Crystal, Space group, Functional, Result
LaBSe3, P2_1/c, r2SCAN, E_form -1.21 eV/atom
VPdPt, Imm2, r2SCAN, vanadium 3d occupation number per atom 3.8; occupied V 3d band centre relative to EF -1.91 eV; palladium 4d occupation number per atom 9.2; occupied Pd 4d band centre relative to EF -3.40 eV; platinum 5d occupation number per atom 8.9; occupied Pt 5d band centre relative to EF -3.74 eV